Relaxed structures from a DFT study of a regular Hf atom (as a self-trapping site) near the interface of HfO2/SiO2 on Si0.75Ge0.25(001) strained to Si

They can include metastable forms and reference structures, such as a clean host or a free molecule. Learned potentials proposed many of the starting structures, and made any amorphous part.

A periodic cell (Ge22H4Hf33O130Si100, charge -1, net moment 1 μB), relaxed in r2SCAN:
289
Lattice="10.8885 0 0 0 10.8885 0 1.0626 -0.3853 38.1647" pbc="T T T"
O 2.852 2.745 0.094
O 8.32 8.114 0.134
Si 4.055 3.846 0.234
Si 9.484 9.251 0.201
Si 1.602 1.729 0.34
Si 2.006 7.04 0.289
Si 4.081 9.37 0.285
Si 7.212 6.961 0.407
Si 7.51 1.781 0.486
Si 9.151 3.55 0.491
Ge 2.837 0.036 1.547
Si 0.254 8.119 1.498
Si 8.524 0.033 1.635
Si 5.687 2.755 1.612
Si 3.075 5.491 1.641
Ge 5.598 8.162 1.636
Ge 8.311 5.369 1.737
Ge 0.075 2.735 1.774
Si 4.306 1.355 2.941
Ge 1.567 4.194 3.002
Si 9.82 6.769 2.961
Si 1.53 9.499 2.973
Ge 7.031 9.596 2.973
Si 6.926 4.07 3.139
Si 4.344 6.787 3.114
Si 9.775 1.271 3.179
Ge 8.415 8.138 4.348
Si 5.624 0.023 4.375
Ge 2.944 2.716 4.358
Si 8.356 2.691 4.429
Si 0.211 5.49 4.436
Si 2.922 8.18 4.372
Si 5.659 5.454 4.514
Si 0.269 10.821 4.469
Si 1.6 1.346 5.803
Si 6.987 1.346 5.757
Si 4.27 4.085 5.786
Si 9.746 4.075 5.78
Si 1.577 6.833 5.758
Si 7.053 6.809 5.824
Si 4.298 9.529 5.769
Si 9.754 9.497 5.775
Ge 8.368 -0.02 7.136
Ge 5.624 2.698 7.144
Si 2.979 0.024 7.163
Si 0.222 2.711 7.156
Ge 2.917 5.46 7.161
Si 8.422 5.453 7.167
Ge 11.081 8.127 7.171
Si 5.67 8.174 7.162
Si 9.751 1.347 8.522
Si 1.554 4.082 8.549
Ge 7.014 4.1 8.54
Si 4.333 6.796 8.541
Ge 1.584 9.546 8.539
Si 4.307 1.35 8.585
Si 9.737 6.775 8.598
Si 7.021 9.512 8.562
Si 5.704 0.009 9.928
Si 11.051 -0.019 9.904
Ge 8.374 2.676 9.945
Si 2.964 2.772 9.898
Si 5.647 5.448 9.941
Si 11.105 5.424 9.948
Ge 2.979 8.151 9.948
Si 8.374 8.156 9.942
Si 1.568 1.373 11.127
Si 9.713 4.088 11.288
Si 1.578 6.781 11.32
Si 7.001 6.799 11.293
Si 4.389 9.538 11.281
Si 9.712 9.52 11.345
Si 7.015 1.322 11.394
Si 4.328 4.092 11.356
Ge 2.971 0.08 12.5
Ge 11.076 2.636 12.542
Ge 8.337 5.434 12.707
Si 2.995 5.513 12.698
Ge 5.698 8.17 12.743
Si 11.113 8.154 12.671
Si 8.352 -0.05 12.787
Si 5.679 2.711 12.765
Ge 1.587 4.046 13.882
Si 1.66 9.569 13.87
Si 4.303 1.303 14.065
Si 9.784 1.29 14.053
Si 9.763 6.817 14.064
Si 6.989 4.066 14.199
Si 4.252 6.893 14.181
Ge 7.058 9.497 14.344
Si 2.663 2.474 15.228
Si 10.939 5.184 15.225
Si 0.559 0.153 15.289
Si 8.736 2.92 15.338
Si 3.276 8.753 15.35
Si 5.076 10.394 15.391
Si 5.843 5.75 15.466
Si 8.284 7.804 15.615
O 1.583 1.351 15.731
O 9.839 4.069 15.777
O 7.089 6.727 15.87
H 0.829 5.791 16.323
O 3.102 3.252 16.581
O 8.267 2.125 16.692
O 11.201 10.232 16.7
H 5.308 -0.059 16.8
O 2.497 8.652 16.824
O 5.096 5.48 16.893
O 8.948 8.045 17.093
Si 1.284 9.348 17.674
O 6.573 3.634 17.831
Si 7.917 2.776 18.144
Si 2.652 3.355 18.132
O 10.113 5.894 18.136
O 1.141 3.965 18.258
Si 5.381 4.655 18.255
Si 9.815 7.472 18.358
O 11.244 8.237 18.373
O 9.312 3.473 18.615
O 2.726 1.877 18.776
O 3.913 4.157 18.779
Si 10.573 4.495 18.834
O 1.956 10.258 18.839
O 7.4 1.715 19.22
O 6.022 5.468 19.476
Si 2.138 0.719 19.708
O 9.011 7.695 19.751
O 6.482 10.361 20.108
O 0.707 1.244 20.239
O 10.77 4.736 20.4
O 9.121 0.38 20.53
Si 7.516 0.692 20.459
Hf 4.792 9.895 20.947
O 3.184 0.439 20.968
Si 6.442 5.09 21.006
O 7.887 4.392 21.167
Si 10.374 1.071 21.268
Si 9.145 8.024 21.347
O 5.323 4.051 21.632
O 10.412 8.913 21.627
O 3.378 5.815 21.777
O 6.352 6.488 21.75
O 7.075 1.259 21.891
Hf 9.699 4.53 22.014
O 10.046 2.457 22.101
O 4.285 8.34 22.101
O 7.857 8.672 22.109
O 1.691 7.836 22.154
O 9.264 6.602 22.263
O 2.905 3.163 22.353
Si 3.945 4.401 22.366
Si 3.102 7.238 22.483
O 10.884 0.257 22.564
O 4.947 -0.129 22.79
Hf 3.225 1.163 23.157
Hf 0.673 9.23 23.205
O 11.379 4.924 23.279
Hf 7.372 7.114 23.321
O 2.511 10.062 23.47
Hf 6.504 0.984 23.779
O 1.527 1.882 23.878
O 4.918 2.204 23.957
O 3.844 4.71 24
O 9.056 4.57 24.145
O 6.653 5.232 24.073
Hf 10.387 1.588 24.153
O 8.346 1.96 24.212
O 3.314 7.268 24.156
Hf 1.843 3.896 24.344
Hf 4.395 9.282 24.253
O 5.788 7.75 24.38
O 11.431 7.826 24.71
O 10.619 -0.241 24.927
Hf 10.336 6.02 24.856
O 6.205 10.202 24.944
O 8.674 7.377 24.952
Hf 7.533 3.68 25.131
Hf 5.069 5.972 25.159
O 3.676 0.483 25.261
O 11.023 3.11 25.453
O 1.319 5.518 25.653
O 6.566 1.677 25.838
O 2.722 3.062 26.077
O 5.613 4.117 26.054
Hf 2.089 7.352 26.079
O 3.631 8.832 26.107
Hf 4.59 2.316 26.19
O 6.629 6.318 26.608
O 3.71 6.084 26.657
O 8.558 9.721 26.666
O 9.756 6.004 26.779
Hf 6.766 -0.251 26.888
Hf 8.257 7.549 26.933
Hf 10.457 10.434 26.925
O 1.196 9.116 27.005
Hf 2.976 10.482 27.049
O 1.429 0.798 27.052
O 7.984 3.754 27.07
O 9.898 1.474 27.167
Hf 0.933 2.737 27.302
O 4.746 0.654 27.569
O 6.403 8.825 27.735
Hf 6.462 4.837 28.024
O 1.844 6.934 28.199
O 9.892 7.928 28.241
O 4.999 3.234 28.262
O 7.325 1.003 28.396
O 10.382 3.904 28.381
Hf 8.85 2.487 28.518
O 2.28 3.792 28.482
Hf 3.228 5.57 28.616
O 7.978 6.085 28.746
Hf 9.909 5.844 28.916
O 5.142 6.263 29.027
O 2.734 9.679 28.997
O 10.574 10.349 29.041
Hf 11.644 8.524 29.125
Hf 5.641 1.675 29.415
O 0.921 1.873 29.534
Hf 5.715 8.246 29.536
O 7.242 3.398 29.573
O 5.388 10.417 29.929
O 3.709 1.448 30.056
O 11.053 6.925 30.285
O 9.266 1.882 30.433
Hf 2.372 2.947 30.357
O 2.919 5.088 30.535
O 7.328 8.15 30.525
Hf 10.874 0.5 30.739
Hf 3.53 10.302 30.673
O 9.508 4.643 30.914
O 4.326 8.388 31.018
O 0.916 9.354 31.041
O 5.82 2.47 31.411
Hf 7.904 3.221 31.54
O 1.939 0.828 31.78
O 1.046 3.678 31.798
Si 10.56 4.476 32.117
Si 7.683 8.381 32.082
O 3.482 3.35 32.244
O 7.056 4.908 32.231
O 9.148 7.83 32.348
Hf 11.145 7.845 32.281
O 9.866 0.079 32.438
O 2.362 7.186 32.431
O 7.446 9.933 32.447
Hf 2.489 5.159 32.604
Si 4.814 2.575 32.69
O 7.788 1.685 32.785
O 11.209 5.789 32.786
O 6.478 7.573 32.919
O 3.213 9.811 32.861
Si 8.389 0.224 33.069
O 4.25 1.102 33.098
O 4.709 5.916 33.097
Hf 4.037 7.918 33.105
Si 2.744 0.449 33.161
O 9.761 3.547 33.223
Si 6.357 5.916 33.245
O 5.427 3.306 34.018
O 11.18 8.693 34.085
O 1.917 0.742 34.483
O 2.428 5.156 34.572
O 8.234 0.031 34.694
O 7.172 5.815 34.659
Si 9.972 3.4 34.878
O 3.406 7.574 34.971
O 11.498 2.851 35.227
O 8.782 2.468 35.42
O 9.623 4.877 35.424
O 9.25 7.436 35.399
O 3.475 2.52 35.503
Si 5.102 2.775 35.539
Si 10.75 8.105 35.513
Si 1.947 1.929 35.596
Si 8.477 6.028 35.613
Si 2.43 6.41 35.589
Si 7.792 1.206 35.71
O 6.181 1.542 35.675
O 11.811 6.941 35.878
O 5.441 3.768 36.793
O 10.811 9.178 36.767
O 1.855 1.239 37.061
O 2.842 5.838 37.062
O 7.865 5.954 37.118
O 8.119 0.735 37.214
H 5.798 9.559 37.245
H 10.718 3.606 37.343
O 4.03 7.887 37.97

A periodic cell (Ge22H4Hf33O130Si100, charge -1, net moment 1 μB), relaxed in HSE06:
289
Lattice="10.8885 0 0 0 10.8885 0 1.0626 -0.3853 38.1647" pbc="T T T"
O 2.852 2.749 0.135
Si 4.055 3.846 0.244
O 8.319 8.128 0.171
Si 9.487 9.257 0.209
Si 2.007 7.053 0.291
Si 4.077 9.384 0.296
Si 1.605 1.732 0.351
Si 7.21 6.975 0.413
Si 7.504 1.787 0.503
Si 9.14 3.551 0.511
Si 0.254 8.124 1.506
Ge 2.835 0.044 1.565
Si 8.523 0.036 1.642
Si 5.684 2.761 1.628
Si 3.073 5.498 1.641
Ge 5.592 8.169 1.644
Ge 8.303 5.376 1.747
Ge 0.068 2.737 1.782
Si 4.304 1.362 2.952
Ge 1.562 4.203 3
Si 9.817 6.776 2.964
Si 1.524 9.503 2.981
Ge 7.026 9.603 2.976
Si 6.919 4.077 3.149
Si 4.338 6.789 3.118
Si 9.769 1.273 3.186
Ge 8.409 8.144 4.347
Si 5.619 0.027 4.381
Ge 2.935 2.724 4.359
Si 8.351 2.697 4.432
Si 0.204 5.493 4.438
Si 2.916 8.183 4.375
Si 5.652 5.457 4.522
Si 0.263 10.824 4.476
Si 1.592 1.352 5.803
Si 6.98 1.351 5.756
Si 4.26 4.09 5.787
Si 9.739 4.079 5.779
Si 1.57 6.837 5.755
Si 7.047 6.815 5.824
Si 4.291 9.532 5.77
Si 9.745 9.501 5.776
Ge 8.36 -0.015 7.135
Ge 5.614 2.701 7.143
Si 2.971 0.027 7.161
Si 0.213 2.715 7.156
Ge 2.906 5.465 7.161
Si 8.414 5.455 7.167
Ge 11.072 8.129 7.169
Si 5.662 8.178 7.163
Si 9.741 1.352 8.52
Si 1.544 4.085 8.546
Ge 7.002 4.103 8.535
Si 4.322 6.802 8.539
Ge 1.574 9.55 8.535
Si 4.295 1.353 8.583
Si 9.727 6.778 8.596
Si 7.012 9.516 8.56
Si 5.693 0.01 9.926
Si 11.039 -0.018 9.9
Ge 8.36 2.679 9.941
Si 2.952 2.776 9.894
Si 11.096 5.425 9.944
Si 5.634 5.45 9.936
Ge 2.967 8.158 9.947
Si 8.363 8.159 9.936
Si 1.555 1.375 11.116
Si 4.313 4.095 11.349
Si 9.701 4.092 11.278
Si 1.566 6.785 11.314
Si 6.986 6.804 11.28
Si 4.379 9.542 11.279
Si 9.699 9.52 11.338
Si 7.001 1.323 11.389
Ge 2.961 0.088 12.492
Ge 11.057 2.633 12.529
Ge 8.325 5.443 12.69
Si 2.984 5.519 12.691
Ge 5.686 8.168 12.738
Si 11.098 8.154 12.664
Si 8.337 -0.051 12.778
Si 5.662 2.713 12.755
Ge 1.567 4.051 13.859
Si 1.65 9.568 13.852
Si 9.767 1.288 14.043
Si 4.288 1.31 14.062
Si 9.743 6.822 14.056
Si 6.978 4.072 14.17
Si 4.241 6.892 14.179
Ge 7.04 9.498 14.331
Si 2.637 2.48 15.213
Si 10.914 5.179 15.207
Si 0.545 0.146 15.27
Si 8.709 2.92 15.316
Si 3.267 8.758 15.334
Si 5.063 10.398 15.377
Si 5.836 5.739 15.456
Si 8.261 7.808 15.607
O 1.561 1.351 15.687
O 9.814 4.064 15.745
O 7.071 6.728 15.85
H 0.798 5.784 16.309
O 3.043 3.275 16.559
O 8.21 2.129 16.651
O 11.194 10.222 16.671
H 5.305 -0.064 16.783
O 2.493 8.662 16.8
O 5.111 5.424 16.875
O 8.92 8.053 17.084
Si 1.283 9.355 17.659
O 6.469 3.515 17.894
Si 7.854 2.7 18.133
Si 2.576 3.356 18.11
O 10.058 5.888 18.104
O 1.065 3.974 18.215
Si 5.324 4.601 18.25
Si 9.811 7.47 18.325
O 11.243 8.216 18.32
O 9.21 3.481 18.591
O 2.623 1.881 18.725
O 3.835 4.169 18.755
Si 10.495 4.478 18.792
O 1.933 10.262 18.819
O 7.424 1.561 19.158
O 5.992 5.436 19.451
Si 1.999 0.75 19.683
O 9.047 7.702 19.744
O 11.373 1.24 20.018
O 6.59 10.175 20.2
O 10.693 4.715 20.357
Si 7.47 0.605 20.463
O 9.059 0.286 20.633
O 2.826 0.594 21.037
Si 6.373 5.093 20.99
Si 10.343 1.029 21.225
O 7.821 4.464 21.267
Si 9.203 7.955 21.346
Hf 5.952 8.629 21.25
O 5.248 4.094 21.613
O 6.322 6.559 21.683
O 10.353 8.93 21.727
O 7.032 1.307 21.836
O 3.319 5.814 21.828
Hf 9.711 4.464 22.001
O 10.032 2.423 22.063
O 4.171 8.32 22.149
O 7.817 8.468 22.08
O 9.331 6.554 22.214
O 1.58 7.739 22.296
O 2.817 3.188 22.352
Si 3.875 4.39 22.384
O 10.978 0.272 22.504
Si 3.032 7.223 22.559
O 4.946 -0.181 22.825
Hf 3.189 1.021 22.942
O 11.276 4.814 23.315
Hf 0.667 9.246 23.286
Hf 7.561 6.666 23.471
O 2.504 9.998 23.535
Hf 6.438 0.942 23.683
O 1.562 1.824 23.912
O 4.854 2.173 23.862
O 3.803 4.661 24.027
O 6.462 5.031 23.999
Hf 10.423 1.558 24.116
O 8.846 4.887 24.104
O 8.393 2.045 24.19
O 3.337 7.223 24.219
Hf 4.475 9.247 24.21
Hf 1.836 3.818 24.335
O 5.888 7.606 24.251
O 11.443 7.833 24.811
Hf 10.423 6.034 24.892
O 8.722 7.452 24.941
O 6.273 10.162 24.943
O 10.604 10.621 24.905
Hf 7.499 3.633 25.173
Hf 5.038 5.949 25.158
O 3.731 0.412 25.278
O 10.976 3.1 25.436
O 1.366 5.507 25.626
O 6.553 1.679 25.729
Hf 4.52 2.258 25.938
O 2.681 3.047 26.089
O 5.592 4.059 26.131
Hf 2.157 7.345 26.14
O 3.697 8.817 26.132
O 6.694 6.291 26.522
O 3.75 6.06 26.682
O 8.594 9.766 26.69
O 9.76 5.998 26.769
Hf 6.814 -0.219 26.85
Hf 8.289 7.587 26.931
Hf 10.518 10.432 26.94
O 1.441 0.785 27.03
O 1.269 9.128 27.028
Hf 3.021 10.489 27.04
O 7.975 3.753 27.086
O 9.919 1.459 27.208
Hf 0.915 2.724 27.309
O 4.696 0.884 27.554
O 6.453 8.864 27.707
Hf 6.491 4.913 28.058
O 1.929 6.912 28.224
O 9.969 7.934 28.181
O 7.259 1.106 28.344
O 10.365 3.91 28.378
Hf 8.849 2.49 28.531
O 2.209 3.806 28.498
O 4.889 3.646 28.618
Hf 3.354 5.486 28.641
O 8.015 6.163 28.726
Hf 9.942 5.861 28.892
O 5.2 6.398 29.017
O 2.779 9.703 29.018
O 10.616 10.327 29.037
Hf 0.83 8.512 29.121
Hf 5.585 1.839 29.361
O 0.917 1.869 29.547
Hf 5.748 8.349 29.531
O 7.274 3.44 29.578
O 5.388 10.49 29.863
O 3.713 1.499 30.081
O 11.054 6.941 30.276
O 9.252 1.859 30.433
Hf 2.359 2.975 30.357
O 2.902 5.115 30.545
O 7.361 8.233 30.522
Hf 10.883 0.486 30.736
Hf 3.572 10.355 30.68
O 9.528 4.628 30.942
O 0.929 9.354 31.039
O 4.395 8.47 31.058
O 5.85 2.472 31.424
Hf 7.917 3.221 31.547
O 1.94 0.832 31.788
O 1.068 3.688 31.828
Si 10.581 4.483 32.141
Si 7.708 8.412 32.083
O 3.511 3.386 32.231
O 7.075 4.907 32.255
O 9.168 7.856 32.345
Hf 11.158 7.857 32.276
O 9.882 0.081 32.444
O 2.392 7.209 32.429
O 7.461 9.951 32.49
Hf 2.511 5.183 32.604
Si 4.825 2.591 32.682
O 7.827 1.706 32.818
O 11.234 5.807 32.78
O 6.515 7.583 32.908
O 3.224 9.834 32.883
Si 8.416 0.24 33.087
O 4.242 1.127 33.089
O 4.739 5.948 33.11
Hf 4.06 7.946 33.104
Si 2.743 0.464 33.166
Si 6.385 5.936 33.247
O 9.802 3.568 33.266
O 5.425 3.306 34.026
O 11.189 8.693 34.092
O 1.921 0.767 34.489
O 2.445 5.188 34.577
O 8.272 0.05 34.715
O 7.194 5.841 34.666
Si 9.997 3.416 34.911
O 3.432 7.601 34.981
O 11.52 2.87 35.277
O 9.274 7.441 35.424
O 3.492 2.512 35.531
O 8.815 2.478 35.457
Si 5.115 2.772 35.542
O 9.631 4.885 35.465
Si 10.771 8.114 35.52
Si 1.962 1.935 35.613
Si 8.491 6.043 35.626
Si 2.458 6.439 35.588
Si 7.816 1.222 35.72
O 6.206 1.554 35.678
O 11.843 6.97 35.899
O 5.448 3.753 36.81
O 10.816 9.182 36.784
O 1.873 1.232 37.074
O 2.862 5.86 37.065
O 7.866 5.98 37.127
O 8.115 0.753 37.232
H 5.794 9.575 37.259
H 10.705 3.608 37.365
O 4.02 7.911 37.996

A periodic cell (Ge22H4Hf33O130Si100, charge -2), relaxed in HSE06:
289
Lattice="10.8885 0 0 0 10.8885 0 1.0626 -0.3853 38.1647" pbc="T T T"
O 2.84 2.758 0.092
O 8.313 8.128 0.142
Si 9.473 9.264 0.239
Si 4.042 3.855 0.26
Si 1.999 7.067 0.325
Si 4.068 9.387 0.323
Si 1.599 1.739 0.363
Si 7.203 6.983 0.439
Si 7.491 1.796 0.539
Si 9.125 3.552 0.54
Si 0.242 8.135 1.53
Ge 2.825 0.052 1.581
Si 5.666 2.772 1.644
Si 8.51 0.044 1.665
Si 3.065 5.507 1.661
Ge 5.585 8.176 1.669
Ge 0.065 2.743 1.796
Ge 8.293 5.385 1.769
Si 4.293 1.371 2.972
Ge 1.554 4.211 3.025
Si 9.809 6.782 2.988
Si 1.513 9.516 3.003
Ge 7.019 9.611 3.009
Si 4.33 6.796 3.143
Si 9.765 1.278 3.205
Si 6.901 4.087 3.169
Si 5.606 0.041 4.397
Ge 2.928 2.729 4.379
Si 8.342 2.705 4.431
Ge 8.404 8.146 4.371
Si 2.909 8.195 4.384
Si 0.193 5.505 4.456
Si 5.641 5.472 4.536
Si 0.258 10.834 4.489
Si 1.582 1.358 5.823
Si 6.972 1.367 5.766
Si 4.255 4.101 5.803
Si 9.726 4.089 5.791
Si 7.035 6.821 5.845
Si 1.561 6.852 5.768
Si 4.278 9.546 5.785
Si 9.744 9.511 5.792
Ge 8.354 -0.002 7.132
Ge 5.606 2.711 7.149
Si 2.964 0.042 7.168
Si 0.201 2.726 7.153
Ge 2.9 5.478 7.162
Si 8.409 5.469 7.169
Ge 11.066 8.14 7.179
Si 5.65 8.189 7.161
Si 9.736 1.363 8.519
Si 1.532 4.1 8.542
Ge 6.995 4.12 8.541
Si 4.317 6.812 8.539
Ge 1.569 9.567 8.546
Si 4.29 1.363 8.591
Si 9.721 6.787 8.601
Si 7.001 9.531 8.555
Si 5.687 0.02 9.915
Si 11.026 0.002 9.893
Ge 8.357 2.688 9.933
Si 2.945 2.793 9.879
Si 11.091 5.44 9.932
Si 5.623 5.469 9.927
Ge 2.967 8.164 9.943
Si 8.359 8.181 9.92
Si 1.547 1.393 11.106
Si 4.306 4.111 11.338
Si 9.701 4.108 11.266
Si 1.557 6.795 11.312
Si 6.98 6.826 11.261
Si 9.69 9.543 11.33
Si 4.38 9.552 11.274
Si 6.997 1.329 11.381
Ge 2.957 0.103 12.471
Ge 11.051 2.647 12.516
Si 11.088 8.175 12.646
Si 5.653 2.724 12.725
Si 2.981 5.532 12.676
Ge 8.329 5.471 12.653
Ge 5.682 8.179 12.725
Si 8.337 -0.033 12.768
Si 1.641 9.589 13.84
Ge 1.563 4.066 13.851
Si 4.282 1.325 14.041
Si 9.764 1.308 14.04
Si 9.736 6.842 14.042
Si 6.979 4.098 14.118
Si 4.237 6.904 14.167
Ge 7.038 9.511 14.32
Si 2.636 2.492 15.194
Si 10.903 5.199 15.184
Si 0.547 0.171 15.26
Si 8.701 2.965 15.276
Si 3.259 8.77 15.309
Si 5.05 10.409 15.348
Si 5.848 5.749 15.414
Si 8.254 7.82 15.595
O 1.564 1.37 15.709
O 9.803 4.094 15.765
O 7.065 6.74 15.871
H 0.765 5.803 16.306
O 8.157 2.207 16.629
O 3.056 3.275 16.561
O 11.197 10.252 16.682
H 5.288 -0.055 16.759
O 5.149 5.374 16.848
O 2.486 8.66 16.797
O 8.903 8.052 17.104
Si 1.286 9.369 17.643
Si 7.866 2.702 18.132
Si 2.592 3.367 18.097
O 6.468 3.514 18.085
O 1.073 3.969 18.231
O 10.056 5.909 18.171
Si 5.317 4.632 18.256
Si 9.802 7.499 18.336
O 11.229 8.257 18.35
O 9.225 3.467 18.624
O 2.673 1.902 18.75
O 3.825 4.209 18.764
Si 10.505 4.478 18.792
O 1.961 10.262 18.821
O 7.499 1.471 19.094
O 5.936 5.555 19.442
Si 2.063 0.746 19.675
O 9.035 7.744 19.779
O 0.559 1.249 20.053
O 6.667 10.062 20.121
Si 7.537 0.531 20.391
O 10.708 4.693 20.372
O 9.127 0.23 20.61
O 2.919 0.572 21.03
Si 6.369 5.171 20.955
Si 10.386 1.012 21.216
O 7.808 4.518 21.247
Si 9.196 7.969 21.375
Hf 5.991 8.781 21.439
O 5.263 4.152 21.595
O 6.362 6.64 21.662
O 7.072 1.199 21.777
O 3.237 5.75 21.846
O 10.35 8.926 21.788
Hf 9.702 4.446 21.981
O 4.144 8.218 22.03
O 10.024 2.395 22.057
O 9.309 6.555 22.221
O 7.844 8.535 22.184
O 2.838 3.143 22.337
O 1.551 7.697 22.318
Si 3.878 4.359 22.365
O 11.033 0.264 22.501
Si 3.013 7.185 22.537
O 5.439 10.228 22.726
Hf 3.13 1.034 22.946
O 11.261 4.791 23.312
Hf 0.694 9.229 23.296
O 2.591 9.951 23.438
Hf 7.565 6.623 23.48
Hf 6.588 0.837 23.672
O 4.907 1.928 23.706
O 1.566 1.814 23.885
O 3.836 4.582 24.022
O 6.453 5.003 23.992
Hf 10.425 1.536 24.114
O 8.838 4.86 24.108
O 8.398 1.983 24.158
O 3.344 7.205 24.207
O 5.873 7.599 24.205
Hf 1.832 3.818 24.343
Hf 4.439 9.197 24.287
O 11.449 7.824 24.825
Hf 10.412 6.026 24.888
O 8.714 7.435 24.937
O 10.635 10.607 24.903
O 6.203 10.15 25.057
O 3.699 0.331 25.213
Hf 7.478 3.599 25.177
Hf 5.03 5.918 25.158
O 10.987 3.058 25.425
O 1.363 5.483 25.613
O 6.56 1.678 25.679
Hf 4.509 2.189 25.831
O 2.685 3.013 26.074
O 5.571 4.014 26.11
Hf 2.141 7.314 26.179
O 3.695 8.765 26.185
O 6.684 6.276 26.491
O 3.74 6.025 26.676
O 8.589 9.774 26.682
O 9.781 6.001 26.766
Hf 6.778 -0.24 26.919
Hf 8.288 7.594 26.938
O 1.447 0.77 27.032
O 1.269 9.119 27.038
Hf 10.508 10.421 26.956
O 7.975 3.756 27.069
Hf 3.02 10.472 27.064
O 9.922 1.454 27.212
Hf 0.927 2.706 27.326
O 4.707 0.906 27.5
O 6.515 8.808 27.731
Hf 6.5 4.923 28.056
O 1.925 6.897 28.232
O 9.966 7.943 28.175
O 7.256 1.143 28.344
O 10.373 3.916 28.365
Hf 8.859 2.498 28.539
O 2.223 3.789 28.493
O 4.886 3.72 28.664
Hf 3.375 5.465 28.663
O 8.017 6.176 28.706
Hf 9.949 5.862 28.899
O 5.208 6.41 29.01
O 2.757 9.717 29.039
O 10.611 10.328 29.039
Hf 0.823 8.511 29.14
Hf 5.58 1.89 29.339
O 0.91 1.87 29.532
O 7.285 3.469 29.566
Hf 5.764 8.338 29.553
O 5.397 10.486 29.802
O 3.719 1.509 30.048
O 11.047 6.94 30.273
O 9.254 1.869 30.429
Hf 2.348 2.972 30.369
O 2.879 5.111 30.546
O 7.371 8.218 30.547
Hf 10.882 0.485 30.748
Hf 3.604 10.369 30.682
O 9.534 4.638 30.927
O 4.409 8.488 31.063
O 0.89 9.355 31.052
O 5.844 2.497 31.402
Hf 7.915 3.237 31.558
O 1.942 0.842 31.763
O 1.057 3.68 31.834
Si 10.575 4.485 32.141
Si 7.708 8.408 32.111
O 3.506 3.386 32.225
O 7.068 4.922 32.251
Hf 11.155 7.862 32.315
O 9.872 0.101 32.444
O 2.392 7.211 32.426
O 9.167 7.845 32.364
O 7.463 9.951 32.495
Hf 2.509 5.183 32.629
Si 4.827 2.597 32.677
O 7.806 1.705 32.792
O 11.236 5.806 32.777
O 6.505 7.589 32.927
O 3.207 9.838 32.864
O 4.247 1.115 33.03
Si 8.406 0.25 33.099
O 4.732 5.953 33.109
Hf 4.05 7.95 33.131
Si 2.739 0.472 33.153
O 9.773 3.579 33.253
Si 6.379 5.938 33.264
O 5.423 3.302 34.018
O 11.173 8.71 34.105
O 1.917 0.782 34.467
O 2.446 5.202 34.585
O 8.261 0.066 34.718
O 7.187 5.838 34.673
Si 9.983 3.423 34.917
O 3.416 7.607 34.981
O 11.51 2.873 35.247
O 8.793 2.488 35.432
O 9.624 4.899 35.448
O 9.258 7.45 35.411
O 3.484 2.52 35.489
Si 10.751 8.128 35.545
Si 1.955 1.941 35.615
Si 5.108 2.78 35.554
Si 8.482 6.051 35.648
Si 2.444 6.446 35.617
Si 7.804 1.23 35.744
O 6.194 1.555 35.664
O 11.822 6.968 35.871
O 5.438 3.764 36.806
O 10.812 9.187 36.796
O 1.872 1.238 37.062
O 2.842 5.878 37.081
O 7.86 5.984 37.138
O 8.111 0.772 37.244
H 5.783 9.574 37.278
H 10.662 3.589 37.372
O 4.014 7.914 37.994
